DFT results

formula & functional & remark & energy required to break the bond at T = 0 K [eV] \\
\hline
reaction Cr(C$_{6}$H$_{6}$)(CO)$_{2}$(g) → Cr(C$_{6}$H$_{6}$)(CO)(g) + CO(g) & PBE0-D3(BJ)//ωB97X-D3(BJ) & not checked against measurements; a ground state's spin is unsure & 1.55 \\
gas-phase dissociation SbCl3(PMe3) → SbCl3 + PMe3 & PBE0-D3(BJ)//ωB97X-D3(BJ) & not checked against measurements & 0.82 \\